DFT results

| Compound | Symmetry | System | Functional | Calculated direct band gap [eV] |
|---|---|---|---|---|
| C8H9NOS | P-1 | at 1.5 GPa | B1WC | 4.417 |